Zn vacancy with added H near the interface of amorphous Al2O3 on ZnO(11-20), 2.3 Å into the ZnO from interface 1 by hybrid DFT (HSE06) (remark: one site in one model) → total spin magnetic moment (q = +2) 1 μ_B, shortest bond distance from the H atom, to a neighbouring O, charge state +2 0.963 Å, IAO charge on the hydrogen atom (q = +2) 0.39 e, largest Hirshfeld-projected spin on any one atom, an O atom, charge state +2 0.47 μ_B
near-interface Si vacancy, ZrO2/SiO2 on (001) Si, 1.7 Å into the Si from interface 1, the upper (001) face of Si against SiO2, at a site bonded to 4 Si by hybrid DFT (HSE06) (remark: one site in one model) → total spin magnetic moment (q = 0) 0.00 μ_B, shortest Si–Si internuclear distance across the vacancy with defect charge q = 0 3.09 Å
Zr_ad on free-standing ML 2H-MoTe2 by hybrid DFT (HSE06) (remark: the same atoms are lower as another defect; such sites, shapes and spins missed their lab check) → total spin magnetisation (q = +2) 2 μ_B, shortest Zr–Te interatomic distance at charge +2 2.80 Å, perpendicular height of the Zr atom above the sheet's outermost atomic plane for q = +2 1.79 Å, Bader charge of the Zr atom in charge state +2 1.24 e, total spin magnetisation (q = +1) 3 μ_B, shortest Zr–Te interatomic distance at charge +1 2.75 Å
Al adsorbed on free-standing single-layer GaTe by hybrid DFT (HSE06) (remark: the same atoms are lower as another defect; such sites, shapes and spins missed their lab check) → total spin magnetisation (q = +1) 0.0 μ_B, shortest Al–Te interatomic distance at charge +1 3.10 Å, perpendicular height of the Al atom above the sheet's outermost atomic plane for q = +1 1.98 Å, Bader charge of the Al atom in charge state +1 0.68 e, total spin magnetisation (q = 0) 1 μ_B, shortest Al–Te interatomic distance at charge 0 3.08 Å
single Si vacancy in the near-interface region of SiO2 on (111)-oriented Si, 7.8 Å into the Si from interface 2, at a site bonded to 4 Si by hybrid DFT (HSE06) (remark: one site in one model) → total spin magnetic moment (q = +2) 0.00 μ_B, shortest Si–Si internuclear distance across the vacancy with defect charge q = +2 3.95 Å
an O vacancy near the interface of HfO2/SiO2 on Si(110), 1.2 Å into the amorphous SiO2 from interface 1, the upper (110) face of Si against SiO2, at a site bonded to 2 Si by hybrid DFT (HSE06) (remark: one site in one model) → total spin magnetic moment (q = -1) 1 μ_B, shortest Si–Si internuclear distance across the vacancy with defect charge q = -1 2.44 Å, largest Hirshfeld-projected spin on any one atom, an Si atom, charge state -1 0.32 μ_B
germanium vacancy (V_Ge) near the interface of SiO2 with (110)-oriented Si0.75Ge0.25 biaxially strained to match silicon, 2.8 Å into the Si0.75Ge0.25 from interface 1, at a site bonded to 4 Si by hybrid DFT (HSE06) (remark: one site in one model) → total spin magnetic moment (q = -1) 1 μ_B, shortest Si–Si internuclear distance across the vacancy with defect charge q = -1 2.74 Å, largest Hirshfeld-projected spin on any one atom, an Si atom, charge state -1 0.44 μ_B
one H2 molecule on free-standing graphene with a trivacancy, in its physisorption well by rev-vdW-DF2 on r2SCAN+rVV10 geometries (remark: the molecule can also react with the sheet) → magnetic moment from the integrated net spin density 1 μ_B
Si dangling bond with three N back-bonds plus an added S atom near the interface between SiO2 and Si3N4, 6.8 Å into the amorphous Si3N4 from interface 1 by hybrid DFT (HSE06) (remark: one site in one model; the passivant also bonds to other atoms) → total spin magnetic moment (q = +1) 0.00 μ_B, shortest bond distance from the S atom, to a neighbouring N, charge state +1 1.677 Å, IAO charge on the sulfur atom (q = +1) 0.19 e
N_O defect near the interface between amorphous Al2O3 and the amorphous InGaZn4O7 beneath it, 1.0 Å into the amorphous InGaZn4O7 from interface 1, at a site bonded to 1 Al + 2 Ga + 1 Zn by hybrid DFT (HSE06) (remark: one site in one model) → total spin magnetic moment (q = +1) 0.00 μ_B, shortest bond distance from the N atom, to a neighbouring O, charge state +1 1.422 Å, IAO charge on the nitrogen atom (q = +1) -0.65 e
a Si vacancy near the interface of Si4O5N2 on Si(001), 3.4 Å into the Si from interface 1, at a site bonded to 4 Si by hybrid DFT (HSE06) (remark: one site in one model) → total spin magnetic moment (q = +1) 1 μ_B, shortest Si–Si internuclear distance across the vacancy with defect charge q = +1 2.87 Å, largest Hirshfeld-projected spin on any one atom, an Si atom, charge state +1 0.50 μ_B
interstitial H near the interface of SiO2 on the polar faces of GaN, 1.8 Å into the amorphous SiO2 from interface 1, the Ga face, (0001), of GaN against SiO2, bonded to 1 O at charge +1, bonded to 1 Ga at charge -1 by hybrid DFT (HSE06) (remark: one site in one model) → total spin magnetic moment (q = -1) 0.00 μ_B, shortest bond distance from the H atom, to a neighbouring Ga, charge state -1 1.536 Å, IAO charge on the hydrogen atom (q = -1) -0.08 e
•N≡Ga3 dangling bond with an added F, near the interface of SiO2 on polar-face Al0.25Ga0.75N, 1.1 Å into the Al0.25Ga0.75N from interface 2, the N face, (000-1), of Al0.25Ga0.75N against SiO2 by hybrid DFT (HSE06) (remark: one site in one model; the passivant doesn't stay bonded at the defect; the defect moves or rebonds away from this site) → total spin magnetic moment (q = -2) 0.00 μ_B, shortest bond distance from the F atom, to a neighbouring Si, charge state -2 1.773 Å, IAO charge on the fluorine atom (q = -2) -0.52 e
In_Hf defect near the interface between amorphous HfO2 and the amorphous InGaZn4O7 beneath it, 1.1 Å into the amorphous HfO2 from interface 2, at a site bonded to 6 O by hybrid DFT (HSE06) (remark: one site in one model) → total spin magnetic moment (q = 0) 1 μ_B, shortest bond distance from the In atom, to a neighbouring O, charge state 0 2.030 Å, IAO charge on the indium atom (q = 0) 1.11 e, largest Hirshfeld-projected spin on any one atom, an O atom, charge state 0 0.63 μ_B
P_W in free-standing monolayer 2H-WS2 by hybrid DFT (HSE06) (remark: the spin is unsure; such sites, shapes and spins missed their lab check) → total spin magnetisation (q = +1) 2 μ_B
one Br atom on suspended monolayer h-BN containing a six-atom single-ring pore edged by 6 atoms, each terminated with one H, where it lands by RPBE-D3(0) on r2SCAN+rVV10 geometries → magnetic moment from the integrated net spin density 1 μ_B
V_Si near the SiO2/4H-SiC(1-100) interface, 1.0 Å into the 4H-SiC from interface 1, at a site bonded to 3 C + 1 O by hybrid DFT (HSE06) (remark: one site in one model; the defect moves or rebonds away from this site) → total spin magnetic moment (q = -1) 1 μ_B, shortest C–C internuclear distance across the vacancy with defect charge q = -1 1.56 Å, largest Hirshfeld-projected spin on any one atom, an C atom, charge state -1 0.54 μ_B
interstitial H near the interface of SiO2 on relaxed Si0.5Ge0.5(001), 1.0 Å into the amorphous SiO2 from interface 2, bonded to 1 Ge + 1 Si at charge +1, bonded to 1 Si at charge -1 by hybrid DFT (HSE06) (remark: one site in one model) → total spin magnetic moment (q = -1) 0.00 μ_B, shortest bond distance from the H atom, to a neighbouring Si, charge state -1 1.446 Å, IAO charge on the hydrogen atom (q = -1) -0.15 e
missing O atom with S added, near the boundary of amorphous HfO2 on amorphous InGaZnO4, 0.8 Å into the amorphous InGaZnO4 from interface 1 by hybrid DFT (HSE06) (remark: one site in one model; the passivant doesn't stay bonded at the defect) → total spin magnetic moment (q = +5) 1 μ_B, shortest bond distance from the S atom, to a neighbouring O, charge state +5 1.518 Å, IAO charge on the sulfur atom (q = +5) 1.24 e, largest Hirshfeld-projected spin on any one atom, an S atom, charge state +5 0.52 μ_B
Zn_Al defect near the interface between amorphous Al2O3 and the amorphous InGaZnO4 beneath it, 1.3 Å into the amorphous Al2O3 from interface 2, at a site bonded to 4 O by hybrid DFT (HSE06) (remark: one site in one model) → total spin magnetic moment (q = 0) 1 μ_B, shortest bond distance from the Zn atom, to a neighbouring O, charge state 0 1.843 Å, IAO charge on the zinc atom (q = 0) 1.55 e, largest Hirshfeld-projected spin on any one atom, an O atom, charge state 0 0.81 μ_B
Ti_In defect near the interface between amorphous HfO2 and the amorphous In3GaZn2O8 beneath it, 0.9 Å into the amorphous In3GaZn2O8 from interface 2, at a site bonded to 6 O by hybrid DFT (HSE06) (remark: one site in one model) → total spin magnetic moment (q = 0) 1 μ_B, shortest bond distance from the Ti atom, to a neighbouring O, charge state 0 1.921 Å, IAO charge on the titanium atom (q = 0) 1.44 e, largest Hirshfeld-projected spin on any one atom, an Ti atom, charge state 0 0.90 μ_B
F_ad on the S-terminated surface of free-standing monolayer WSSe (Janus 2H) by hybrid DFT (HSE06) (remark: such sites, shapes and spins missed their lab check) → total spin magnetisation (q = +1) 0.0 μ_B, shortest F–S interatomic distance at charge +1 1.59 Å, perpendicular height of the F atom above the sheet's outermost atomic plane for q = +1 1.41 Å, Bader charge of the F atom in charge state +1 -0.67 e, total spin magnetisation (q = 0) 1 μ_B, shortest F–S interatomic distance at charge 0 1.85 Å
regular Si-Si bond with added H near the interface of SiO2 on relaxed Si0.25Ge0.75(001), 0.7 Å into the Si0.25Ge0.75 from interface 2 by hybrid DFT (HSE06) (remark: one site in one model) → total spin magnetic moment (q = 0) 1 μ_B, shortest bond distance from the H atom, to a neighbouring Si, charge state 0 1.499 Å, IAO charge on the hydrogen atom (q = 0) -0.15 e, largest Hirshfeld-projected spin on any one atom, an Si atom, charge state 0 0.51 μ_B
S vacancy plus N close to the interface between amorphous HfO2 and a MoS2 monolayer, 1.5 Å into the monolayer MoS2 from interface 1 by HSE06+D3(BJ) (remark: one site in one model) → total spin magnetic moment (q = 0) 1 μ_B, shortest bond distance from the N atom, to a neighbouring Mo, charge state 0 1.992 Å, IAO charge on the nitrogen atom (q = 0) -0.60 e, largest Hirshfeld-projected spin on any one atom, an N atom, charge state 0 0.33 μ_B
Si substituting for C close to the interface between Al2O3 and 4H-SiC(0001), 0.5 Å into the 4H-SiC from interface 2, the C face, (000-1), of 4H-SiC against Al2O3, at a site bonded to 1 O + 3 Si by hybrid DFT (HSE06) (remark: one site in one model; involves a charge that breaks a bond of the interface's own) → total spin magnetic moment (q = -1) 1 μ_B, shortest bond distance from the Si atom, to a neighbouring O, charge state -1 1.611 Å, IAO charge on the silicon atom (q = -1) 0.54 e, largest Hirshfeld-projected spin on any one atom, an Si atom, charge state -1 0.25 μ_B
H interstitial near the interface of fully strained In0.5Ga0.5As on InP(001), 1.1 Å into the InP from interface 1, bonded to 1 P at charge +1, bonded to 2 In at charge -1 by hybrid DFT (HSE06) (remark: one site in one model) → total spin magnetic moment (q = -1) 0.00 μ_B, shortest bond distance from the H atom, to a neighbouring In, charge state -1 2.097 Å, IAO charge on the hydrogen atom (q = -1) -0.26 e
Zn_Al defect near the interface between amorphous Al2O3 and the amorphous In3GaZn2O8 beneath it, 1.3 Å into the amorphous Al2O3 from interface 1, at a site bonded to 4 O by hybrid DFT (HSE06) (remark: one site in one model) → total spin magnetic moment (q = 0) 1 μ_B, shortest bond distance from the Zn atom, to a neighbouring O, charge state 0 1.909 Å, IAO charge on the zinc atom (q = 0) 1.55 e, largest Hirshfeld-projected spin on any one atom, an O atom, charge state 0 0.52 μ_B
W_Se in free-standing monolayer 2H-MoSe2 by hybrid DFT (HSE06) (remark: such sites, shapes and spins missed their lab check) → total spin magnetisation (q = +2) 0.0 μ_B, shortest W–Mo interatomic distance at charge +2 2.45 Å, Bader charge of the W atom in charge state +2 0.54 e, total spin magnetisation (q = +1) 1 μ_B, shortest W–Mo interatomic distance at charge +1 2.50 Å, Bader charge of the W atom in charge state +1 0.53 e
missing O atom with H added, near the boundary of amorphous Hf0.5Zr0.5O2 on amorphous SiO2, 1.2 Å into the amorphous Hf0.5Zr0.5O2 from interface 1 by hybrid DFT (HSE06) (remark: one site in one model) → total spin magnetic moment (q = +1) 0.00 μ_B, shortest bond distance from the H atom, to a neighbouring Hf, charge state +1 2.023 Å, IAO charge on the hydrogen atom (q = +1) -0.33 e
gallium on the arsenic site near the interface of Al2O3 on cation-terminated In0.5Ga0.5As(001), 7.9 Å into the In0.5Ga0.5As from interface 2, the lower cation-terminated (001) face of In0.5Ga0.5As against Al2O3, at a site bonded to 2 Ga + 2 In by hybrid DFT (HSE06) (remark: one site in one model) → total spin magnetic moment (q = -1) 1 μ_B, nearest-neighbor distance of the Ga atom, to Ga, charge state -1 2.410 Å, IAO charge on the gallium atom (q = -1) -0.33 e, largest Hirshfeld-projected spin on any one atom, an Ga atom, charge state -1 0.23 μ_B
O vacancy near the HfO2/SiO2/Si0.75Ge0.25(001) interface (Si0.75Ge0.25 strained to Si), 1.3 Å into the amorphous SiO2 from interface 1, the upper (001) face of Si0.75Ge0.25 against SiO2, at a site bonded to 2 Si by hybrid DFT (HSE06) (remark: one site in one model) → total spin magnetic moment (q = 0) 0.00 μ_B, shortest Si–Si internuclear distance across the vacancy with defect charge q = 0 2.62 Å
interstitial H atom in the vicinity of the a-La2O3/a-SiO2 interface, 4.0 Å into the amorphous La2O3 from interface 1, bonded to 1 O at charge +2, bonded to 2 La at charge -1 by hybrid DFT (HSE06) (remark: one site in one model; the H stays a proton, with its electrons on the stack's own atoms; a charge may be bound only by the small cell) → total spin magnetic moment (q = 0) 1 μ_B, shortest bond distance from the H atom, to a neighbouring O, charge state 0 0.986 Å, IAO charge on the hydrogen atom (q = 0) 0.35 e, largest Hirshfeld-projected spin on any one atom, an La atom, charge state 0 0.20 μ_B